Simulation summary

zinc-blende GaAs, complex formed by oxygen substituting for arsenic and silicon substituting for gallium, charge 0, Cs symmetry, local vibrational mode: the 3rd highest of 4
functional: r2SCAN meta-GGA
Δω_harm (²⁸Si→³⁰Si at defect Si): -6.8 cm^-1
change in harmonic vibrational frequency upon ¹⁸O labeling of the ¹⁶O atom of the defect: -5.6 cm^-1

a-InGaO (In:Ga = 1:2), O atom (bonded to 2 In and 2 Ga; 3.95 Å from the defect) at interstitial H (charge -1; as a hydroxyl; nearest metals Ga at 2.4 Å, In at 2.6 Å, Ga at 2.7 Å, Ga at 2.8 Å and Ga at 3.1 Å)
functional: r2SCAN meta-GGA
remark: such values missed their lab check; a learned potential made the glass; metals trap two of the electrons, and in HSE06 such forms are almost never as stable as charge +1; includes a lasting rearrangement of the glass
C_Q(¹⁷O): -1.53 MHz
EFG tensor asymmetry: 0.88

Mo(CH2CHCHCH2)2(CH2CHCHCH) adsorbate on Mo(110)
functional: rev-vdW-DF2
length of the longest C-H bond within the adsorbed species: 1.15 Å

α-cristobalite SiO2(101) surface with 4.9 single silanol groups per nm², band of the bend of CH bonded to two C and Ru (mixed with the C-C stretch of CH bonded to two C and Ru; the highest in wavenumber of 3 such; 2 modes per cell) at the reacting site before the step O-Ru(EtCp)* + N2H4 → O-Ru(NHNH2)* + EtCpH (earlier: Ru(EtCp)(dmpd) binds at O-H and loses dmpd as Hdmpd; dmpd = 2,4-dimethylpentadienyl), 1.6 nm² cell
functional: r²SCAN+rVV10
remark: such values missed their lab check in r2SCAN+rVV10
harmonic wave number of the lowest-energy mode in the band: 1206 cm^-1
ν̃_harm of the band's highest-wavenumber component: 1235 cm^-1

SrF2 (111) surface, reaction Sr* + 2 F* + Hdmae(g) → Sr vacancy + SrF(dmae)(g) + HF(g) (dmae = 2-dimethylaminoethoxide) at a top Sr atom (originally bonded to 7 F), 1.29 nm² cell
functional: r²SCAN+rVV10
remark: this method missed its lab check on which materials etch
overall reaction energy, normalized per atom removed: 7.06 eV

OH-terminated m-HfO2(-111) (terminal OH: 2.3 nm⁻², bridging OH: 2.3 nm⁻²), N atom (in C10H24N3W; bonded to C and W, and to Hf of the surface) of the adsorbed product of the step O-H* + W(NtBu)2(NMe2)2 → O-W(NtBu)2(NMe2)* + HNMe2, coverage 0.76 per nm²
functional: PBEsol ΔSCF on r²SCAN+rVV10 geometries
remark: not checked against measurements; the product may have lower forms
core-level N 1s binding-energy shift (relative to N bonded to C and W in gaseous W(NtBu)2(NMe2)2): -0.22 eV

wurtzite ZnO, vanadium substituting for zinc, charge +1, 2 unpaired electrons, no free-carrier scattering, 1e20 defects/cm³, averaged over directions
functional: r²SCAN + T-matrix and Boltzmann transport
remark: this method missed its lab check on dopants that give free carriers; leaves out scattering by the defect's spin or reorientation
lattice thermal conductivity at 300 K with defect scattering from the mass difference only: 47.3 W/m·K

a-InZnO (In:Zn = 1:5), Zn atom (neighbours O at 1.98, 1.98 and 2.05 Å; H at 1.74 Å; nearest metal Zn at 2.89 Å; 1.74 Å from the defect) at an O vacancy holding one H (charge -1; as H on metal; the missing O was bonded to 1 In and 3 Zn; nearest metals Zn at 1.9 Å, Zn at 2.0 Å, Zn at 2.1 Å, In at 2.6 Å and Zn at 3.1 Å)
functional: LAK on r²SCAN geometries
remark: such values missed their lab check; a learned potential made the glass; metals trap two of the electrons, and in HSE06 such forms are almost never as stable as charge +1; the sign means little, as η is near 1
QCC C_Q for Zn-67: -11.6 MHz
EFG tensor asymmetry: 0.92

wurtzite GaN (space group P63mc), F on N's site, neutral, F relaxed off the site, like an interstitial beside a vacancy
functional: HSE06 (partly with r²SCAN force constants) + T-matrix
remark: not checked against measurements; rough, as an atom is too loosely held to be harmonic
minimum resonant phonon-scattering frequency, sharp or broad, from the phase shifts δ(ω): 2.1 THz

interstitial H in amorphous In-Ti oxide (In:Ti = 5:1), mean over sites
functional: HSE06 hybrid DFT
remark: a learned potential made the glass; not checked against measurements; in r2SCAN it would probably ionise first at some sites
E_a,min of a single metal-to-metal H hop, q = -1: 0.67 eV

orthorhombic Hf0.5Zr0.5O2 capacitor with W(001) electrodes, Zr atom (bonded to 6 O at 2.07 to 2.53 Å and 1 H at 2.31 Å; bonded to the added H; 2.5 Å into the orthorhombic Hf0.5Zr0.5O2 from the electrode's outer plane that the polarization points away from) at interstitial H (1.5 Å into the orthorhombic Hf0.5Zr0.5O2 from the electrode's outer plane that the polarization points away from) in a stack
functional: PBEsol ΔSCF on r²SCAN geometries
remark: atoms' shifts narrowly missed their lab check; one small model of the interface; a final state screened by an electron from the metal, up to 1 eV under the poorly screened one; the oxide's binding energies are probably too high
Fermi-referenced Zr 3d binding energy of the solid minus the vacuum-referenced value for ZrF4 gas: -9.62 eV

wurtzite GaN co-doped with Zn (12.5% of cation sites) and Ge (12.5% of cation sites), stress-free, one quasi-random Ga36Zn6Ge6N48 cell
functional: r2SCAN meta-GGA
remark: not checked against measurements
ε_⊥(0) relative to c at fixed strain: 10.14
ε_zz (static, z ∥ c) at constant strain: 11.23

amorphous 1:3:6 indium-gallium-zinc oxide, Ga atom (bonded to 4 O; 3.99 Å from the defect) at interstitial H (charge -1; as H on metal; nearest metals Zn at 1.7 Å, Ga at 1.9 Å, Ga at 2.8 Å, In at 2.8 Å and Zn at 2.9 Å)
functional: r2SCAN meta-GGA
remark: not checked against measurements; a learned potential made the glass; usually not the lowest form at this charge; without the cell's charged background, about 0.2 eV higher per unit of positive charge; with the core hole its sign may differ
initial-state Ga 1s core-level shift (CLS) from the mean Ga binding energy in the defect-free film: -0.01 eV
defect-induced initial-state shift in the Ga 1s binding energy of the same atom: 0.05 eV

scandium-doped HfO2 in the polar Pca2_1 phase, Sc on 12.5% of cation sites with compensating V_O on 3.12% of O sites, (001) film at +2% biaxial strain, one quasi-random Hf28Sc4O62 cell, uniform polarization reversal with oxygen crossing the cation planes, through Pbcm
functional: r2SCAN meta-GGA
remark: the same calculation in r2SCAN+rVV10 missed its lab check; includes an atom's hop to another site; real films switch at far lower fields
intrinsic coercive field for forward switching, from the steepest slope of the energy path: 16.8 MV/cm
E_c,int from the path's maximum slope, backward direction: 18.1 MV/cm

cubic ordered Ga0.75Al0.25P (space group #215), silver substituting for gallium, an ordered alloy
functional: r2SCAN meta-GGA
remark: this charge state isn't settled
Bader charge on Ag for defect charge state q = 0: 0.18 e

HCl-adsorbed anatase TiO2(001) (7.0 HCl/nm², initially bare), 1.28 nm² cell
functional: rev-vdW-DF2//r²SCAN+rVV10
remark: a rebuilt layer, which a real surface needn't reach; the starting surface has a lower form
ΔE_vac vs. the unmodified surface (referenced to the potential deep in the slab): 0.77 eV

dissociation of adsorbed SiHCl3 into adsorbed SiHCl2 and adsorbed Cl on the Si-terminated (011) surface of MnP-type RhSi (b < a < c setting) precovered with 10.1 F per nm², 1.58 nm² cell
functional: harmonic transition-state theory on RPBE//rev-vdW-DF2
remark: the layer has a lower arrangement that the search missed; the surface itself rearranges; counts from the reactant's rearranged layer; the top may be too high, as its layer is in a higher form than the reactant's; may include a further rebuilding of the surface
log₁₀ of the reaction probability per gas-surface collision at 300 °C, without blocking by the layer: -34.1

bare AlN(10-10) surface, C atom (in C5H16NSi2; bonded to 3 H and Si; one of 5 alike) of reacted SiMe3(NHSiMe3) (split into C5H16NSi2 (on Al and N) and CH3 (on Al)), coverage 0.59 per nm²
functional: r²SCAN ΔSCF on r²SCAN+rVV10 geometries
remark: its lab check passed, but had no case like this; other products may be lower
C 1s core ionization energy (relative to the vacuum level of the surface with no adsorbate, calibrated using one experimental peak): 289.13 eV

Mo–O bond breaking mediated by two HF in the MoO3 model compound MoO2(OH)-OMoO2OH in water, 3 further explicit waters, etchant at 1 mol/L, its parts already together, a path on which the metal first binds the new group
functional: LC-ωPBE-D3(BJ)/SMD//B3LYP-D4
remark: this method missed its lab check; a lower path may exist; the metal has fewer neighbors than in many solids, so may react far more easily than its film; the metal may hold too few waters; ωB97M-V's barriers on metals are below measured ones; forms with a further bridge, which can be much lower, were left out
Gibbs energy of activation at 25 °C taken as the largest increase from the reactants or any preceding minimum: 25.6 kJ mol⁻¹
log10 of the Eyring rate constant per bond (s⁻¹) at 25 °C and 1 M preassociated etchant: 8.3

(0001)-oriented hexagonal La2O3 with a hydroxylated surface carrying 10.0 OH sites per nm², C atom (in C2H3O2; bonded to 3 H and C) of reacted acetic acid (split into C2H3O2 (on La) and H (on O)), coverage 0.83 per nm²
functional: r²SCAN on r²SCAN+rVV10 geometries
remark: one of several forms of this termination; the surface is metastable, as it has a lower form; other products may be lower; a little less sure, as it converged slowly
final-state Bader charge of C, including the core-hole charge: -1.09 e
Bader electron gain ΔN of the adsorbate in response to core ionization (overestimates the transferred charge): 0.10

the reactant complex of the gas-phase abstraction Ru(dmbd)(CO)3 + Br → Ru(CH3C(CH2)C(CH2)CH2)(CO)3 + HBr, doublet; dmbd: 2,3-dimethylbutadiene
functional: ωB97X-D3(BJ)
S_rel (298 K, 1 bar, separated reactants as zero): -101.0 J/(mol K)
length of the additional Ru-Br bond between the two reactants: 2.53 Å
bond order (Mayer) of the additional Ru···Br bonding interaction between the reactants: 0.81
sum of Hirshfeld atomic charges Σq over the fragment from reactant 1: 0.32 e
integrated spin density on the atoms of reactant 1: 0.96

INT3 of Si-O bond hydrolysis in the Si(OSiH3)2F-OSiH3 cluster model of SiO2 in water, 3 further explicit waters, in pure water, associative path; at this point: adduct
functional: B3LYP-D4/C-PCM
Si–O distance to the leaving group: 1.652 Å

ZrO2:Mg,W (6.25 and 6.25 cat%, respectively) in the monoclinic P21/c phase, stress-free, one quasi-random Zr28Mg2W2O64 cell
functional: r²SCAN+rVV10
calculated density: 5.988 g/cm^3
effective polar-mode frequency: 340 cm^-1

substitutional F on the N site near the interface of Si3N4 on the polar faces of GaN, 1.2 Å into the GaN from interface 1, the Ga face, (0001), of GaN against Si3N4
functional: r2SCAN meta-GGA
remark: one site in one model; a metastable level in HSE06; the same calculation in HSE06 missed its lab check
thermodynamic charge-state transition energy (+2/+1) from the valence band top of GaN: 2.33 eV
thermodynamic charge-state transition energy (+1/0) from the valence band top of GaN: 1.74 eV

the reaction Al(C2H5)* + H* → Al* + C2H6* on Al/Cu-terminated θ-CuAl2(101)
functional: harmonic transition-state theory on r²SCAN+rVV10//rev-vdW-DF2
remark: the same calculation in rev-vdW-DF2 missed its lab check on barriers
lg(k_f/s⁻¹) at 200 °C, site-normalised, unit coverages: -4.2
lg(k_f/s⁻¹) at 300 °C, site-normalised, unit coverages: -1.2
lg(k_f/s⁻¹) at 400 °C, site-normalised, unit coverages: 0.9
log10 of the backward rate constant in site⁻¹ s⁻¹ at 300 °C and unit coverages: -1.1

the reaction SiH2F* → SiH2* + F* on Si-terminated HfSi(210) (axes b < c < a)
functional: r²SCAN+rVV10//rev-vdW-DF2
remark: not checked against measurements
ΔE_rxn (species adsorbed separately): -0.33 eV

Si dangling bond (backed by three O) with added F near the interface of SiO2 on Si(001) under 1.5% biaxial tension, 3.6 Å into the amorphous SiO2 from interface 2
functional: r2SCAN meta-GGA
remark: one site in one model; the site was built around H, so may be tight; a lower structure may be missing; not checked against measurements
binding energy of F relative to an interstitial F 5.2 Å into the amorphous SiO2, E_F at the valence-band maximum of Si (positive = bound): 3.75 eV
fluorine binding energy relative to the interstitial 5.2 Å inside amorphous SiO2, with the Fermi level at the middle of the Si band gap (positive if bound): 3.50 eV
E_b (>0 bound) vs. interstitial F at 5.2 Å in a-SiO2, E_F = E_CBM(Si): 3.25 eV

third transition state in the aqueous cleavage of the Ta-N bond of TaO(OH)2-NHTaO(OH)2 (a cluster model of the oxidised surface of a nitride of Ta) by HF2⁻, 3 further explicit waters, etchant at 1 mol/L, a path on which the metal first binds the new group; at this point: Ta-N breaks
functional: B3LYP-D4/C-PCM
Ta–N distance to the leaving group: 3.409 Å
imaginary frequency magnitude: 40 cm^-1

cubic Y2O3 (space group #206), chlorine in an interstitial position, in the lowest form on its migration path
functional: HSE06 hybrid DFT
remark: a rival form or path lies close; not checked against measurements
V_rel (q = +1, E_F = VBM): 19.6 Å^3
relaxation volume (charge state +1, electron reservoir at the CBM): 24.2 Å^3

an O vacancy with added N near the interface of amorphous SiO2 on β-Ga2O3(-201), 1.0 Å into the β-Ga2O3 from interface 1
functional: HSE06 hybrid DFT
remark: one site in one model
total spin magnetisation in charge state +1: 0.00 μB
shortest bond length of the N atom, to O, charge state +1: 1.420 Å
atomic charge of N in the intrinsic atomic orbital basis, charge state +1: -0.47 e

glassy InGaZnO4, O atom (neighbours Ga at 1.84 Å (which has 4 O), Zn at 2.02 Å (4 O), In at 2.11 Å (5 O); 3.22 Å from the defect) at an O vacancy (charge +2; the missing O was bonded to 4 Zn; nearest metals Zn at 2.3 Å, Zn at 2.4 Å, Zn at 2.4 Å, Zn at 3.3 Å and Zn at 3.4 Å)
functional: r2SCAN meta-GGA
remark: such values missed their lab check; a learned potential made the glass
C_Q(¹⁷O): 4.01 MHz
EFG tensor asymmetry: 0.50

2nd TS for Si-O cleavage with HF2⁻(aq) as the etching species and the SiF3-OSi(OH)3 cluster standing in for SiO2, 4 further explicit waters, etchant at 1 mol/L, associative path; at this point: Si-F forms and H transfer
functional: B3LYP-D4/C-PCM
Si–O distance to the leaving group: 1.683 Å
imaginary frequency magnitude: 118 cm^-1
length of the forming Si–F bond: 2.584 Å
angle between the forming bond and the leaving-group bond: 80 deg